First-principles data

Q: What does r2SCAN give for tetragonal In2TeSe in P4/mmm (external pressure of 3 GPa)?
A: The change in cell volume is -5.484 %.

Task: estimate the PBEsol result for rhombohedral Sc2InAlO6 in R3.
Answer: hole effective mass m_h* harmonically averaged over directions 1.628 m0, Voigt–Reuss–Hill shear modulus 81.71 GPa, Young's modulus (Voigt–Reuss–Hill average) 214.4 GPa, elastic stiffness c11 327.3 GPa and elastic stiffness c12 164.6 GPa

Q: What does PET-MAD-S 1.6 (machine-learned potential) give for tetragonal Mg2PbP2 in P-4m2?
A: The formation energy from the elements is -0.35 eV/atom.

Task: estimate the PBE result for tetragonal SnSi6C7 in I-4m2.
Answer: mean atomic volume 11.2 Å^3/atom

Task: estimate the r2SCAN result for cubic Ta3Ge in Pm-3n (in the unit cell of V3Ge).
Answer: DOS near E_F (about ±0.2 eV) 0.840 states/eV per atom

Task: estimate the r2SCAN result for rhombohedral KO3Br in R3m.
Answer: hole effective mass m_h* harmonically averaged over directions 1.450 m0

Task: estimate the LDA result for GaAlSb2 in R3m.
Answer: bulk elastic modulus 56 GPa

Task: estimate the PBE+D3(BJ) result for hexagonal MoVS4 in P-6m2 ((0001) in-plane biaxial strain of +2%).
Answer: lattice parameter a 3.206 Å, c-axis length 11.74 Å, D_calc 4.372 g cm⁻³, mean nearest-neighbour distance 2.385 Å, distance from vanadium to the closest atom in its first coordination shell 2.360 Å and maximum distance from V to its first-shell neighbors 2.360 Å

Task: estimate the PBEsol result for a 2D sheet of SnGeBi4Te8 (remark: doubtful: the gap is so narrow that the bands may be inverted).
Answer: hole effective mass m_h* harmonically averaged over directions 0.332 m0

Task: estimate the PBEsol result for NbN in Fm-3m.
Answer: avg. Fermi velocity v_F 9.006 10⁵ m/s

Q: What does LDA give for MgSiP2 in Pna21?
A: The D_calc is 2.317 g cm⁻³, the mean nearest-neighbour distance is 2.300 Å, the lattice parameter a is 6.519 Å, the lattice parameter b is 7.988 Å, the c-axis length is 6.295 Å and the mean bond length between the P site and its 2 nearest neighbours is 2.242 Å.
In the lab, MgSiP2 (chalcopyrite, I-42d) shows a density of 2.3 g/cm³ (298 K, X-ray).

Q: What does rigid-ion Morse (force field) give for orthorhombic SnSiO4 in F222?
A: The mean atomic volume is 18.2 Å^3/atom.

Q: What does LDA (VWN) give for NbMo3C2N2 in Pm?
A: The theoretical band gap is 0.00 eV.

Q: What does PBEsol give for trigonal InGaAl4N6 in P3m1 ((11-20) in-plane biaxial strain of +0.8%)?
A: The lattice strain perpendicular to the (11-20) planes is -0.521 %.

Task: estimate the PBE result for Mg2PBr in R-3m.
Answer: lattice parameter a 3.936 Å, c-axis length 19.55 Å, D_calc 3.029 g cm⁻³ and mean nearest-neighbour distance 2.694 Å

Task: estimate the PBEsol result for LaLuY2O6 in Pm (-3% uniaxial strain along [010], other dimensions held) (remark: doubtful).
Answer: hole effective mass m_h* harmonically averaged over directions 1.063 m0

Task: estimate the r2SCAN result for Mg3S2Se in P3m1.
Answer: D_calc 2.507 g cm⁻³, mean nearest-neighbour distance 2.469 Å, lattice parameter a 4.069 Å, c-axis length 9.980 Å and mean bond length between the Mg site and its 4 nearest neighbours 2.493 Å

Q: What does PBE give for orthorhombic In4SbAs3 in Cmmm?
A: The DOS near E_F (about ±0.2 eV) is 0.579 states/eV per atom.

Task: estimate the PBEsol result for cubic YNiBi in F-43m (in the unit cell of YPtBi).
Answer: magnetization M 0.00 μB/atom

Task: estimate the PBE+D4 result for LaBi in Fm-3m.
Answer: elastic stiffness c44 16.78 GPa

Q: What does r2SCAN give for a 2D sheet of boron nitride (biaxially strained in plane by -1.5%)?
A: The E_vac − E_CBM is 0.79 eV.

Task: estimate the PBEsol result for tetragonal zinc indium selenide in I-4.
Answer: lattice parameter a 5.668 Å, c-axis length 11.48 Å, D_calc 5.501 g cm⁻³ and mean nearest-neighbour distance 2.499 Å
In experiments on it, a = 5.71 Å and the density is 5.44 g/cm³ (defect chalcopyrite).

Q: What does PBE give for Ti7Cu3Al4 in P4mm (-3% biaxial strain in the (001) plane)?
A: The DOS near E_F (about ±0.4 eV) is 0.956 states/eV per atom, the strain energy per atom is 13.53 meV atom⁻¹ and the mean biaxial stress (tension positive) is -4.822 GPa.

Task: estimate the vdW-DF-C09 result for Bi2RuAlO6 in R-3.
Answer: DOS near E_F (about ±0.2 eV) 0.445 states/eV per atom, degree of spin polarisation around E_F -80.76 % and maximum spin magnetic moment on a single atom 0.686 Bohr magnetons

Task: estimate the BLYP result for monoclinic Pd2Ni2GeSi3 in Pm ((001) in-plane biaxial strain of +1%).
Answer: theoretical band gap 0.00 eV

Task: estimate the r2SCAN result for tetragonal yttrium oxytelluride in I4/mmm.
Answer: mean atomic volume 19.2 Å^3/atom

Q: What does PBEsol+D3 give for monoclinic MgZnCl4 in C2/m ((100) in-plane biaxial strain of +1.6%)?
A: The strain energy per atom is 3.138 meV atom⁻¹ and the mean biaxial stress (tension positive) is 1.466 GPa.

Q: What does PET-OMat-S (machine-learned potential) give for cubic SiC7 in P-43m (remark: without LO-TO splitting)?
A: The highest phonon wavenumber at q = 0 (without LO–TO splitting) is 1195 cm⁻¹.

Q: What does HSE06@PBE give for famatinite-type Ga3AlAs4 (+3% uniaxial strain parallel to [100])?
A: The theoretical minimum direct band gap is 1.301 eV.
In the lab, Ga0.75Al0.25As (alloy, F-43m) shows a band gap of 1.81 eV (film, 300 K, direct, reflectivity).

Task: estimate the PBEsol result for cubic PtSnS in P213 (shear strain of +3.38% between the [110] and [001] directions).
Answer: strain energy per atom 3.862 meV atom⁻¹ and shearing stress 1.929 GPa

Task: estimate the PET-OMat-S (machine-learned potential) result for triclinic Sc2Nb2AuAg in P-1 (P-1-type ordering).
Answer: Voigt–Reuss–Hill shear modulus 32.94 GPa, Young's modulus (Voigt–Reuss–Hill average) 89.26 GPa, highest zone-center phonon frequency of the computed cell 246.2 cm⁻¹ and ΔE relative to the Cm configuration -13.46 meV atom⁻¹

Q: What does r2SCAN+rVV10 give for orthorhombic Hf2ZrTiO8 in Amm2 (remark: doubtful)?
A: The hole effective mass m_h* harmonically averaged over directions is 1.713 m0.